Simulation summary

crystal  symmetry  case  theory  remark  result
rhombohedral MgSnBi₂  R3m  -  DFT (LDA)  doubtful  DOS within ~0.2 eV of E_F 0.214 states/eV per atom
trigonal BeZn₂S₂Se  P3m1  -  DFT-PBE  -  volume 19.4 Å³/atom
monoclinic Cd₅ZnS₅Se  P2  -3% strain applied along the [001] axis  DFT-PBEsol  -  volume 24.1 Å³/atom
cubic Ca₄GeBr₄  P-43m  -  DFT-r2SCAN  doubtful: it includes the strain energy of another functional's geometry  formation energy per atom -1.60 eV per atom
NbS₂Br₂  -  2D sheet  DFT-r2SCAN  -  IP 5.90 eV
ordered SnSe₀.₅S₁.₅  -  2D sheet, +1.5% in-plane biaxial strain  DFT-PBE  -  nearest-neighbor distance averaged over all atoms 2.641 Å; z_max − z_min of the atomic positions 3.248 Å; minimum first-shell distance around S 2.623 Å; largest S–ligand distance in the first coordination shell 2.630 Å
MgSeO4  Cmcm  -  MACE-MPA-0 (machine-learned potential)  -  B_0 62 GPa
monoclinic In₃SbSe₃Te₃  Pm  constrained to the Bi₃SbSe₃Te₃ lattice  PBE+rVV10L  -  DOS within ~0.2 eV of E_F 0.194 states/eV per atom
orthorhombic Os₄CdB₄Pb  Cmmm  -  DFT-PBEsol  doubtful: it includes the strain energy of another functional's geometry  formation energy per atom 0.29 eV per atom
orthorhombic ordered Hf₀.₂₅Ti₀.₇₅Si₂  C222  biaxial ε_∥ = -1%, (001) plane  PET-MAD-S 1.6 (machine-learned potential)  -  strain energy E_s 3.061 meV/atom; average in-plane stress (tensile positive) -3.420 GPa
orthorhombic CdZn₅O₆  Pmm2  -  DFT-PBEsol  -  orientationally averaged effective hole mass (harmonic average) 0.270 mₑ
tetragonal ordered SrZr₀.₅Ti₀.₅O₃  P4/mmm  under 5 GPa  PET-OMat-S (machine-learned potential)  without LO-TO splitting  ω_max(Γ) 833 1/cm
orthorhombic Si₃GeSn₂  Imm2  -1.6% strain applied along the [001] axis  DFT-r2SCAN  -  DOS within ~0.2 eV of E_F 0.038 states/eV per atom
HfGeO4  Cmmm  +1% biaxial strain in the (001) plane  LAK  -  electron band mass 0.38 mₑ
AuCu2Sn3  Cm  -0.75% biaxial strain in the (001) plane  DFT-PBE  -  volume 20.8 Å³/atom
tetragonal InGa₂Sb₃  I-4m2  +2.4% biaxial strain in (100), no Poisson relaxation  DFT-PBEsol  -  lowest q = 0 optical phonon frequency ν_opt (minus sign if imaginary) 42.23 1/cm